{"compound": "BaMgZrSe4", "space_group": "P4/nbm", "method": "r2SCAN+SOC", "calculated smallest direct gap [eV]": 2.657}
{"compound": "Sc2RuNi", "space_group": "P4/mmm", "system": "at 10 GPa", "method": "SevenNet-0 (machine-learned potential)", "lowest zone-center optical phonon frequency (negative if imaginary) [1/cm]": 67.52}
{"compound": "lanthanum rhodium germanide (LaRhGe₃)", "space_group": "No. 107", "method": "DFT (r2SCAN)", "V/N [A^3/atom]": 19.9}
{"compound": "intermetallic Ti₂V₂Ir", "space_group": "No. 139", "method": "DFT (PBEsol)", "mean density of states in a window of roughly ±0.2 eV centred on E_F [states/eV per atom]": 0.988, "G_H [GPa]": 77.85, "Hill-averaged Young's modulus [GPa]": 206.3, "elastic stiffness coefficient c11 [GPa]": 309.1, "elastic stiffness coefficient c12 [GPa]": 122.0, "elastic stiffness coefficient c13 [GPa]": 149.6}
{"compound": "SnPb3Ge8", "space_group": "Cm", "method": "hybrid DFT (HSE06)", "ΔH_f [eV atom⁻¹]": 0.17}
{"compound": "AgCuIn₂S₂Te₂", "space_group": "No. 5", "method": "hybrid DFT (HSE06)", "calculated band gap [eV]": 0.96}
{"compound": "MgCd2STe2", "space_group": "P3m1", "method": "DFT (r2SCAN)", "remark": "doubtful", "mean high-frequency relative permittivity": 6.153, "polarization-averaged long-wavelength refractive index": 2.481}
{"compound": "Hg₂Te₂Se₃S", "space_group": "No. 8", "system": "(001) in-plane biaxial strain of -0.75%", "method": "r2SCAN+D3(BJ)", "ΔE vs. the undeformed cell [meV atom⁻¹]": 1.035, "half-trace of the in-plane stress tensor (compression negative) [GPa]": -0.838}
{"compound": "Be₃ZnCd₂S₄Se₂", "space_group": "No. 1", "method": "hybrid DFT (HSE06)", "directionally averaged hole effective mass (harmonic mean) [m₀]": 0.430, "G_H [GPa]": 36.37, "Hill-averaged Young's modulus [GPa]": 93.86, "maximum zone-centre vibrational frequency of the computational cell [1/cm]": 565.5, "excess enthalpy over a mechanical mixture of Cmc21 Be₂CdS₂Se and Cmc21 Zn₂CdS₂Se [meV atom⁻¹]": 8.159, "ν (Hill average)": 0.290}
{"compound": "hafnium selenide (Hf₂Se)", "space_group": "No. 194", "method": "LAK", "mean density of states in a window of roughly ±0.2 eV centred on E_F [states/eV per atom]": 0.347}
{"compound": "intermetallic Zr₃Rh₂NiGa₃", "space_group": "No. 189", "method": "DFT (PBEsol)", "ΔH_f [eV atom⁻¹]": -0.81}
{"compound": "Na₂Bi₂O₂SSe", "space_group": "No. 99", "method": "hybrid DFT (HSE06)", "calculated band gap [eV]": 1.61}